First-principles data

α-cristobalite SiO2(101) with 4.9 single silanols per nm², reaction B-O-H* + InMe3 → B-O-InMe2* + CH4 (next cycle's ligand exchange; following O-H* + BCl3 → O-BCl2* + HCl and then O-BCl2* + H2O → O-BCl(OH)* + HCl and then O-BCl(OH)* + H2O → O-B(OH)2* + HCl; the grafted B is bonded to one O of the surface), 1.63 nm² cell | r²SCAN+rVV10 (remark: not checked against measurements) | reactant E_ad (negative for exothermic adsorption) -0.87 eV | reaction energy ΔE at the best site sampled, with reactants and products at infinite separation -1.95 eV
clean Si(111)-(2×2) adatom reconstruction, reaction SiH2Br2(g) → SiH2Br* + Br* (dissociative adsorption; SiH2Br goes to the Si rest atom and Br to the Si adatom) at an adatom and the nearest rest atom (bare Si and bare Si), surface supercell of 1.54 nm² | r²SCAN+rVV10 (remark: not checked against measurements) | pre-reaction adsorption energy, negative when bound -0.47 eV | reaction energy relative to the separated reactants -2.26 eV
bare Ge(100), with buckled dimers (p(2×2)), reaction ZrCl4 → ZrCl3* + Cl* (dissociative adsorption), surface supercell of 1.28 nm² | RPBE//r²SCAN+rVV10 (remark: not checked against measurements) | pre-reaction adsorption energy, negative when bound -0.06 eV | reaction energy relative to the separated reactants 0.10 eV | reaction energy at the most stable site found, from separated reactants to product 0.42 eV